First-principles data

HSE run on zinc blende gallium arsenide, gallium vacancy defect, charge -1, spin 1, about C3v symmetry, nucleus: As with 3 Ga at 2.43 Å, 3.63 Å from the atom with the most spin (remark: probably depends on the cell's size; rough, as it's sensitive to the k-mesh; the isotropic part lacks core polarization; in a test radical the isotropic part was over 25% off the all-electron value) finished: ⁷⁵As isotropic hyperfine coupling constant a_iso = -9.70 MHz, b(⁷⁵As) (anisotropic hf term, A∥ = a + 2b) = -1.06 MHz
r²SCAN on HSE06 geometries run on 4H-SiC in P63mc, As on Si's site next to a vacancy of C, 4H polytype, charge 0, spin 1/2, on the hexagonal site of Si and the quasi-cubic site of C, about Cs symmetry, nucleus: As with 3 C at 1.97 to 2.01 Å, part of the defect, 3.07 Å from the atom with the most spin (remark: the isotropic part lacks core polarization; in a test radical the isotropic part was over 25% off the all-electron value) finished: ⁷⁵As isotropic hyperfine coupling constant a_iso = 18.9 MHz, b(⁷⁵As) (anisotropic hf term, A∥ = a + 2b) = -8.42 MHz
HSE run on α-quartz silica, complex formed by carbon substituting for oxygen and arsenic substituting for silicon, charge 0, spin 1/2, about C1 symmetry, nucleus: As with 2 O at 1.79 to 1.80 Å and 1 C at 1.89 Å, part of the defect, 1.89 Å from the atom with the most spin (remark: the isotropic part lacks core polarization; in a test radical the isotropic part was over 25% off the all-electron value) finished: ⁷⁵As isotropic hyperfine coupling constant a_iso = -6.22 MHz, b(⁷⁵As) (anisotropic hf term, A∥ = a + 2b) = -16.6 MHz